First-principles data

NbTiB4 (P6/mmm), on the lattice of ZrTiB4 / HSE06 / electronic density of states near the Fermi level (within about 0.2 eV) 0.227 states/eV per atom
RhCu5 (P2/m) / HISS / electronic density of states near the Fermi level (within about 0.4 eV) 0.256 states/eV per atom
Hf3Rh3Ni2B (P-62m) / MACE-MPA-0 (machine-learned potential) / elastic stiffness c44 68.35 GPa / ν_VRH 0.336 / speed of sound (longitudinal, polycrystalline) 4.776 km s⁻¹ / polycrystalline transverse sound velocity 2.372 km s⁻¹ / Debye temperature derived from elastic moduli 324.8 K
In2SeS (Cm), +2% uniaxial strain along [010], other dimensions held / r²SCAN+D3(BJ) / strain-induced change in total energy 2.406 meV per atom / uniaxial stress (tension positive) 1.550 GPa
AgCd2InO4 (I-42m) / HSE06 / calculated minimum direct band gap 0.788 eV / hole eff. mass (directional harmonic avg.) 0.656 m0
Rb2TlInO4 (P2/m), +1% biaxial strain in the (010) plane / PBEsol (remark: without LO-TO splitting) / maximum zone-center phonon frequency (no LO-TO splitting) 443 cm⁻¹
CaTl2SnSe4 (I-42m) / PBEsol (remark: without LO-TO splitting) / maximum zone-center phonon frequency (no LO-TO splitting) 231 cm⁻¹
Zn6Se5S (P31m) / r²SCAN+D3(BJ) / low-frequency dielectric constant 9.0